Simulation summary

With ωB97M-V/SMD//B3LYP-D4 with no outer waters and a literature proton hydration energy, we obtain for the ionization of [TaO(OH)3(H2O)2] in water to its conjugate base [TaO(OH)4(H2O)]⁻ and H⁺ (remark: this method missed its lab check; the method's mean absolute error on like measurements is 4.1 log units) a pKa (25 °C) of 4.4 and a ΔG° of reaction at 25 °C of 25.1 kJ/mol.
With ωB97M-V/SMD//B3LYP-D4 with 12 explicit outer waters plus a DLPNO-CCSD(T) correction found without them, we obtain for the aqueous ionization of [VO2(C3H4O4)(H2O)3]⁺ to [VO(C3H2O4)(OH)(H2O)2] and H⁺ accompanied by H2O loss (ligand, in any protonation state: malonate) (remark: the same calculation in ωB97M-V/SMD missed its lab check; the method's mean absolute error on like measurements is 1.9 log units) a pKa (25 °C) of 0.3.
Calculations on the aqueous-phase conversion of [VOF4(H2O)]⁻ to [VOF4(OH)]²⁻ with release of H⁺ with ωB97M-V/SMD//B3LYP-D4 with no outer waters and a literature proton hydration energy (remark: this method missed its lab check; the method's mean absolute error on like measurements is 4.1 log units) yield a pKa (25 °C) of 12.4 and a ΔG° of reaction at 25 °C of 70.7 kJ/mol.
Calculations on the ionization of [Ag(HSO4)(H2O)3] in water to its conjugate base [Ag(SO4)(H2O)3]⁻ and H⁺ (ligand, in any protonation state: sulfate) with ωB97M-V/C-PCM//B3LYP-D4 with no outer waters and a literature proton hydration energy (remark: the same calculation in ωB97M-V/SMD missed its lab check; a structure keeps a stray imaginary mode) yield a pKa (25 °C) of 1.1.
Calculations on the dissociation of aqueous [Ga(HO2)(H2O)5]²⁺ into [Ga(HO2)(OH)(H2O)4]⁺ and H⁺ (ligand, in any protonation state: peroxide) with r²SCAN-D4/SMD//B3LYP-D4 with no outer waters and a literature proton hydration energy (remark: the same calculation in ωB97M-V/SMD missed its lab check; the method's mean absolute error on like measurements is 4.0 log units) yield a pKa (25 °C) of -0.6.
Calculations on the aqueous-phase conversion of [WO3(OH)]⁻ to [WO4]²⁻ with release of H⁺ with r²SCAN-D4/SMD//B3LYP-D4 with no outer waters and a literature proton hydration energy (remark: the same calculation in ωB97M-V/SMD missed its lab check; the method's mean absolute error on like measurements is 4.0 log units) yield a pKa (25 °C) of 9.6.
Calculations on the loss of H⁺ and H2O from [Sn(H2O)5]²⁺ to give [Sn(OH)(H2O)3]⁺ in aqueous solution with ωB97M-V/SMD//B3LYP-D4 with 12 explicit outer waters (remark: this method missed its lab check; the method's mean absolute error on like measurements is 1.6 log units) yield a pKa (25 °C) of 3.9 and a ΔG° of reaction at 25 °C of 22.3 kJ/mol.
With LC-ωPBE-D3(BJ)/SMD//B3LYP-D4 with no outer waters and a literature proton hydration energy, we obtain for the aqueous equilibrium [Pb(C3H4N2)(H2O)4]²⁺ ⇌ [Pb(C3H4N2)(OH)(H2O)2]⁺ + H2O + H⁺ (ligand, in any protonation state: pyrazole) (remark: the same calculation in ωB97M-V/SMD missed its lab check; the method's mean absolute error on like measurements is 4.1 log units) a pKa (25 °C) of 5.3.
With PBE0-D3(BJ)/SMD//B3LYP-D4 with 12 explicit outer waters, we obtain for the dissociation of aqueous [VO(H2O)5]²⁺ into [VO(OH)(H2O)4]⁺ and H⁺ (remark: the same calculation in ωB97M-V/SMD missed its lab check; the method's mean absolute error on like measurements is 2.2 log units; a structure keeps a stray imaginary mode) a pKa (25 °C) of 1.9.
Calculations on the aqueous equilibrium [Si(C6H6O7)(OH)2(H2O)] ⇌ [Si(C6H6O7)(OH)3]⁻ + H⁺ (ligand, in any protonation state: citrate) with r²SCAN-D4/SMD//B3LYP-D4 with 12 explicit outer waters (remark: the same calculation in ωB97M-V/SMD missed its lab check; the method's mean absolute error on like measurements is 2.6 log units) yield a pKa (25 °C) of 4.8.
With PBE0-D3(BJ)/SMD//B3LYP-D4 with no outer waters and a literature proton hydration energy, we obtain for the loss of H⁺ and H2O from [Mn(NH3)3(H2O)3]²⁺ to give [Mn(NH3)3(OH)(H2O)]⁺ in aqueous solution (remark: the same calculation in ωB97M-V/SMD missed its lab check; the method's mean absolute error on like measurements is 4.1 log units) a pKa (25 °C) of 12.4.
With PBE0-D3(BJ)/SMD//B3LYP-D4 with 12 explicit outer waters, we obtain for [BiCl(H2O)7]²⁺ = [BiCl(OH)(H2O)4]⁺ + 2 H2O + H⁺ (aqueous) (remark: the same calculation in ωB97M-V/SMD missed its lab check; the method's mean absolute error on like measurements is 2.2 log units) a pKa (25 °C) of -0.6.
With r²SCAN-D4/SMD//B3LYP-D4 with no outer waters and a literature proton hydration energy, we obtain for the acid dissociation equilibrium H2SO4 ⇌ H⁺ + HSO4⁻ in aqueous solution (ligand, in any protonation state: sulfate) (remark: the same calculation in ωB97M-V/SMD missed its lab check; the method's mean absolute error on like measurements is 3.4 log units) a pKa (25 °C) of -9.0.
With r²SCAN-D4/SMD//B3LYP-D4 with no outer waters and a literature proton hydration energy, we obtain for the aqueous equilibrium [VOF3(OH)(H2O)]⁻ ⇌ [VO2F3]²⁻ + H2O + H⁺ (remark: the same calculation in ωB97M-V/SMD missed its lab check; the method's mean absolute error on like measurements is 4.0 log units) a pKa (25 °C) of 6.8.
With ωB97M-V/C-PCM//B3LYP-D4 with no outer waters and a literature proton hydration energy, we obtain for the aqueous ionization of [Ba(HO2)(H2O)8]⁺ to [Ba(HO2)(OH)(H2O)6] and H⁺ accompanied by H2O loss (ligand, in any protonation state: peroxide) (remark: the same calculation in ωB97M-V/SMD missed its lab check) a pKa (25 °C) of 16.2.
Calculations on the dissociation of aqueous [Sn(OH)2(H2O)4]²⁺ into [Sn(OH)3(H2O)3]⁺ and H⁺ with LC-ωPBE-D3(BJ)/SMD//B3LYP-D4 with no outer waters and a literature proton hydration energy (remark: the same calculation in ωB97M-V/SMD missed its lab check; the method's mean absolute error on like measurements is 4.1 log units) yield a pKa (25 °C) of -4.5.
With r²SCAN-D4/SMD//B3LYP-D4 with 12 explicit outer waters, we obtain for the dissociation of aqueous [Pt(OH)2(H2O)4]²⁺ into [Pt(OH)3(H2O)3]⁺ and H⁺ (remark: the same calculation in ωB97M-V/SMD missed its lab check; the method's mean absolute error on like measurements is 2.6 log units) a pKa (25 °C) of -2.6.
With r²SCAN-D4/SMD//B3LYP-D4 with 12 explicit outer waters, we obtain for the acid dissociation equilibrium HNO2 ⇌ H⁺ + NO2⁻ in aqueous solution (ligand, in any protonation state: nitrite) (remark: the method's mean absolute error on like measurements is 2.0 log units) a pKa (25 °C) of 0.8.
Calculations on the reaction [ZnCl(H2O)5]⁺ ⇌ [ZnCl(OH)(H2O)2] + 2 H2O + H⁺ in aqueous solution with ωB97M-V/C-PCM//B3LYP-D4 with no outer waters and a literature proton hydration energy (remark: the same calculation in ωB97M-V/SMD missed its lab check) yield a pKa (25 °C) of 6.2.
Calculations on the acid ionization CH6N⁺(aq) ⇌ H⁺(aq) + CH5N(aq) (ligand, in any protonation state: methylamine) with r²SCAN-D4/SMD//B3LYP-D4 with no outer waters and a literature proton hydration energy (remark: the same calculation in ωB97M-V/SMD missed its lab check; the method's mean absolute error on like measurements is 3.4 log units) yield a pKa (25 °C) of 9.7.
With r²SCAN-D4/SMD//B3LYP-D4 with no outer waters and a literature proton hydration energy, we obtain for the aqueous equilibrium [TaOCl(OH)3(H2O)]⁻ ⇌ [TaOCl(OH)4]²⁻ + H⁺ (remark: the same calculation in ωB97M-V/SMD missed its lab check; the method's mean absolute error on like measurements is 4.0 log units) a pKa (25 °C) of 8.1.
With ωB97M-V/C-PCM//B3LYP-D4 with no outer waters and a literature proton hydration energy, we obtain for the acid dissociation [Sb(H2PO4)(OH)2(H2O)2] ⇌ [Sb(HPO4)(OH)2(H2O)]⁻ + H2O + H⁺ in aqueous solution (ligand, in any protonation state: phosphate) (remark: the same calculation in ωB97M-V/SMD missed its lab check) a pKa (25 °C) of 4.2.
With ωB97M-V/C-PCM//B3LYP-D4 with no outer waters and a literature proton hydration energy, we obtain for H⁺ release from aqueous [Pt(OH)3(H2O)3]⁺ to form dissolved [Pt(OH)4(H2O)2] (remark: the same calculation in ωB97M-V/SMD missed its lab check) a pKa (25 °C) of -1.6.
With PBE0-D3(BJ)/SMD//B3LYP-D4 with 12 explicit outer waters, we obtain for the aqueous equilibrium C2H6O7P2²⁻ ⇌ C2H5O7P2³⁻ + H⁺ (ligand, in any protonation state: 1-hydroxyethane-1,1-diphosphonate) (remark: the method's mean absolute error on like measurements is 1.6 log units) a pKa (25 °C) of 5.8.
With PBE0-D3(BJ)/SMD//B3LYP-D4 with 12 explicit outer waters, we obtain for the reaction [VO2(H2O)4]⁺ ⇌ [VO(OH)3] + 2 H2O + H⁺ in aqueous solution (remark: the same calculation in ωB97M-V/SMD missed its lab check; the method's mean absolute error on like measurements is 2.2 log units) a pKa (25 °C) of -3.9.
Calculations on H⁺ release from aqueous [Zn(H2PO4)(H2O)5]⁺ to form dissolved [Zn(HPO4)(H2O)5] (ligand, in any protonation state: phosphate) with PBE0-D3(BJ)/SMD//B3LYP-D4 with no outer waters and a literature proton hydration energy (remark: the same calculation in ωB97M-V/SMD missed its lab check; the method's mean absolute error on like measurements is 4.1 log units) yield a pKa (25 °C) of 5.6.
With r²SCAN-D4/SMD//B3LYP-D4 with 12 explicit outer waters, we obtain for the ionization of [ZrF(OH)3(H2O)2] in water to its conjugate base [ZrF(OH)4(H2O)]⁻ and H⁺ (remark: the same calculation in ωB97M-V/SMD missed its lab check; the method's mean absolute error on like measurements is 2.6 log units) a pKa (25 °C) of 2.8.
With ωB97M-V/C-PCM//B3LYP-D4 with no outer waters and a literature proton hydration energy, we obtain for H⁺ release from aqueous [Au(H2O)2]⁺ to form dissolved [Au(OH)(H2O)] (remark: the same calculation in ωB97M-V/SMD missed its lab check) a pKa (25 °C) of -0.6.
With r²SCAN-D4/SMD//B3LYP-D4 with no outer waters and a literature proton hydration energy, we obtain for the dissociation of aqueous [Ce(H3SiO4)(H2O)7]²⁺ into [Ce(H3SiO4)(OH)(H2O)6]⁺ and H⁺ (ligand, in any protonation state: silicate) (remark: the same calculation in ωB97M-V/SMD missed its lab check; the method's mean absolute error on like measurements is 4.0 log units; Ce's f orbital was held fixed, which can move it by several kJ/mol) a pKa (25 °C) of 9.3.
With LC-ωPBE-D3(BJ)/SMD//B3LYP-D4 with no outer waters and a literature proton hydration energy, we obtain for H⁺ release from aqueous [VO(O2)(H2O)4]⁺ to form dissolved [VO(O2)(OH)(H2O)3] (ligand, in any protonation state: peroxide) (remark: the same calculation in ωB97M-V/SMD missed its lab check; the method's mean absolute error on like measurements is 4.1 log units) a pKa (25 °C) of 3.6.
With PBE0-D3(BJ)/SMD//B3LYP-D4 with 12 explicit outer waters, we obtain for H⁺ release from aqueous [Ru(C2O4)(H2O)4]⁺ to form dissolved [Ru(C2O4)(OH)(H2O)3] (ligand, in any protonation state: oxalate) (remark: the same calculation in ωB97M-V/SMD missed its lab check; the method's mean absolute error on like measurements is 2.2 log units) a pKa (25 °C) of 3.9.
Calculations on the aqueous equilibrium [Ag(C3H4N2)(H2O)3]⁺ ⇌ [Ag(C3H4N2)(OH)] + 2 H2O + H⁺ (ligand, in any protonation state: pyrazole) with r²SCAN-D4/SMD//B3LYP-D4 with no outer waters and a literature proton hydration energy (remark: the same calculation in ωB97M-V/SMD missed its lab check; the method's mean absolute error on like measurements is 4.0 log units) yield a pKa (25 °C) of 6.9.